At the DFT-r2SCAN level, MgSn2F6 (P2_1/c, monoclinic) shows a density of 3.73 g/cm³ and a cohesive energy of 4.36 eV/atom.

At the DFT-r2SCAN level, zinc platinocyanide (ZnPt(CN)4) (P4_2/mcm, tetragonal) shows a density of 3.14 g/cm³, an energy above competing phases of 225 meV/atom and a cohesive energy of 5.58 eV/atom.

According to DFT-r2SCAN, TiMo2Al (P42/mmc) has a density of 7.19 g/cm³, an energy above competing phases of 49 meV/atom, a cohesive energy of 5.14 eV/atom and a states at Fermi level of 1.01 per eV per atom.

According to DFT-PBE, EuNi2Ru2B4 (P4_2mc, tetragonal) has a density of 8.51 g/cm³, an energy above competing phases of 79 meV/atom, a cohesive energy of 5.88 eV/atom and a states at Fermi level of 0.73 per eV per atom.

According to DFT-r2SCAN, BaCuF4 (R-3, rhombohedral) has a density of 4.80 g/cm³, an energy above competing phases of 39 meV/atom and a cohesive energy of 4.57 eV/atom.

According to DFT-r2SCAN, La2AsH3 (P-3m1) has a density of 5.82 g/cm³ and a cohesive energy of 4.05 eV/atom.

As measured, Si (diamond, Fd-3m) has a cohesive energy of 4.64 eV per atom (0 K). As measured, Si (phase not stated) has a density of 2.33 g/cm³ (p+ diffused layer). According to DFT-r2SCAN, elemental silicon (Si) (P4_2/mnm, tetragonal) has a density of 2.03 g/cm³, an energy above competing phases of 145 meV/atom and a cohesive energy of 4.52 eV/atom.

According to DFT-PBEsol, Ni6Cd2B (Fm-3m, cubic) has a density of 9.32 g/cm³ and a states at Fermi level of 0.76 per eV per atom.

At the DFT-PBE level, PbHfO3 (Ima2) shows a density of 9.91 g/cm³, an energy above competing phases of 10 meV/atom and a cohesive energy of 6.25 eV/atom.

According to r2SCAN+U, CsVO2 (I-42d, tetragonal) has a density of 4.74 g/cm³.

According to r2SCAN+U, BeMnAl2O6 (P2_1, monoclinic) has a density of 4.19 g/cm³ and an energy above competing phases of 2 meV/atom.

According to DFT-PBE, CaLaB8 (Cmmm) has a density of 4.07 g/cm³, an energy above competing phases of 14 meV/atom, a cohesive energy of 6.09 eV/atom and a states at Fermi level of 0.17 per eV per atom.

According to r2SCAN+U, MnVF8 (C2/m, monoclinic) has a density of 3.35 g/cm³ and an energy above competing phases of 90 meV/atom.

At the BEEF-vdW level, Mn2MoAl (Fm-3m, cubic) shows a density of 7.53 g/cm³ and a states at Fermi level of 0.75 per eV per atom.

According to DFT-r2SCAN, Ga2Al4O9 (P-3c1, trigonal) has a density of 4.88 g/cm³, an energy above competing phases of 14 meV/atom and a cohesive energy of 5.93 eV/atom.

According to DFT-PBE, CaAlSiH (P3m1, trigonal) has a density of 2.28 g/cm³, an energy above competing phases of 5 meV/atom and a cohesive energy of 3.44 eV/atom.